amorphous In0.5Zn0.2Ge0.15Si0.15O1.55 by r²SCAN (remark: a learned potential made the glass) → static dielectric constant 13.0
amorphous Zr0.7Si0.2Al0.1O1.95 by r²SCAN (remark: a learned potential made the glass) → static dielectric constant 16.5
amorphous GaInZnOx (Ga:In:Zn = 45:45:10) by r²SCAN (remark: a learned potential made the glass) → static dielectric constant 14.9
amorphous Hf0.59Nb0.2La0.11Al0.1O1.99 by r²SCAN (remark: a learned potential made the glass) → static dielectric constant 19.6
amorphous Sb48Se52 by r²SCAN (remark: a learned potential made the glass) → static dielectric constant 28.3
amorphous Si-N (39 at.% N, balance Si, density 2.618 g/cm³) by r²SCAN (remark: a learned potential made the glass) → static dielectric constant 12.9
amorphous aluminum hafnium oxynitride (Al0.54Hf0.46O1.153N0.384) by r²SCAN (remark: a learned potential made the glass) → static dielectric constant 14.6
amorphous Al0.72Y0.28Ox by r²SCAN (remark: a learned potential made the glass) → static dielectric constant 10.8
amorphous Al0.69Zr0.17Hf0.14O1.66 by r²SCAN (remark: a learned potential made the glass) → static dielectric constant 12.2
amorphous Hf0.53La0.25Zr0.12Si0.1O1.88 by r²SCAN (remark: a learned potential made the glass) → static dielectric constant 20.0
amorphous InZnGaOx (In:Zn:Ga = 73:17:10) by r²SCAN (remark: a learned potential made the glass) → static dielectric constant 15.0
amorphous silicon yttrium calcium oxynitride (Si0.77Y0.18Ca0.05O0.873N0.658) by r²SCAN (remark: a learned potential made the glass) → static dielectric constant 8.51
amorphous Ge37Si24Se39 by r²SCAN (remark: a learned potential made the glass) → static dielectric constant 14.9
amorphous Si93Sr7 oxynitride with 67% N by r²SCAN (remark: a learned potential made the glass) → static dielectric constant 8.30
amorphous Hf0.45Nb0.29Zr0.26O2.15 by r²SCAN (remark: a learned potential made the glass) → static dielectric constant 21.7
amorphous Al0.68Zr0.19Si0.13O1.66 by r²SCAN (remark: a learned potential made the glass) → static dielectric constant 9.85